Calculated properties

[r²SCAN+rVV10] TiN/o-Hf₀.₅Zr₀.₅O₂/TiN stack in short circuit ((001)-oriented Pca2_1 film, Ti-terminated (111) electrodes), 8 cation planes thick, ordered alloy, rock-salt TiN strained to fit the film, abrupt single-domain model, polarization counted from cubic fluorite, polarized from bottom to top, with one added H atom in the bottom electrode, one per 79 Å², neutral cell, planes counted from the interface that the polarization points away from (remark: not checked against measurements; the film became distorted at an interface): ΔE_band relative to EF at cation plane no. 7 (defective − defect-free) = -0.01 eV, ΔE_band relative to EF at cation plane no. 8 (defective − defect-free) = 0.00 eV